Calculated properties

We ran HSE06 on Cd3TiO5 in P3m1 and found that its formation energy from the elements is -1.68 eV per atom.